First-principles data

According to r²SCAN, zirconium manganese antimonide (Zr5MnSb3) (P-62m) has an average Zr Bader charge of 1.08 e, an average Mn Bader charge of -0.76 e and an average Sb Bader charge of -1.54 e.
At the r²SCAN level, NiCu2Zn2 (Cmmm) shows a width of the photon-energy range with hyperbolic dispersion of 0.00 eV and a mean imaginary dielectric constant ε₂ due to interband transitions at wavelengths of 800 to 2500 nm of 27.
At the r²SCAN+rVV10 level, C20H12F4N2 (P2_1/c) shows a 2p-projected electron count per C site in the occupied bands of 2.7, an occupied C 2p band center relative to the valence band maximum of -5.28 eV, a 1s-projected electron count per H site in the occupied bands of 0.7, an occupied H 1s band center relative to the valence band maximum of -6.24 eV, a 2p-projected electron count per N site in the occupied bands of 3.5 and an occupied N 2p band center relative to the valence band maximum of -3.66 eV.
According to r²SCAN, Th2Te3O11 (P2_1/c) has a formation energy relative to the convex hull of 1 meV/atom, a cohesive energy of 5.36 eV atom⁻¹, a mass per unit volume of 7.74 g/cm³ and a SOC-corrected formation energy of -2.224 eV atom⁻¹.
According to r²SCAN, the Rh-Pt compound Rh5Pt (P4/mmm) has a mean Bader atomic volume of rhodium of 13.7 Å³ and a mean Bader atomic volume of platinum of 15.6 Å³.
At the HSE level, zirconium(IV) chloride (Pca2_1) shows a calculated band gap of 4.85 eV.
According to r²SCAN+rVV10 shifted to the HSE06 gap, cesium potassium cadmium chloride (CsKCdCl4) (P2_1/m) has a lowest photon energy with direct absorption coefficient α_dir ≥ 1 μm⁻¹ of 5.34 eV, a calculated absorption onset relative to the band gap of 0.07 eV, a lowest photon energy with direct absorption coefficient α_dir ≥ 10 μm⁻¹ of 6.00 eV, a direct optical absorption coefficient α at λ = 589 nm of 0.00 per μm and an ideal solar cell efficiency for a 0.5 μm thick absorber with direct absorption only of 0.0 %.
At the r²SCAN level, the Na-Au-Sn compound Na3Au2Sn4 (C2/m) shows an Au 5d contribution to N(EF) in states per eV per Au atom of 0.059, a Sn 5s contribution to N(EF) in states per eV per Sn atom of 0.039 and a Sn 5p contribution to N(EF) in states per eV per Sn atom of 0.31.
At the r²SCAN level, the Ta-Mo-Pd compound Ta3Mo2Pd (P4/mmm) shows a second-order elastic constant C11 of 381 GPa, a second-order elastic constant C12 of 175 GPa, a second-order elastic constant C13 of 144 GPa, a second-order elastic constant C33 of 369 GPa, a second-order elastic constant C44 of 52.0 GPa and a second-order elastic constant C66 of 56.5 GPa.
According to r²SCAN, the Y-Co-Au compound Y5Co2Au2 (P-1) has an unsigned on-site spin magnetic moment (Co, w/ SOC) of 1.28 μB.
According to r²SCAN, tungsten cobalt aluminum carbide (W9CoAl3C3) (P6_3/mmc) has a density of states at the Fermi level of 0.44 per eV per atom.
At the r²SCAN level, the Cu-Au-In compound Cu5Au6In (P2/m) shows a reflectivity (450 nm) of 48 %, a reflectivity (550 nm) of 63 %, a reflectivity (633 nm) of 80 % and a reflectivity (650 nm) of 83 %.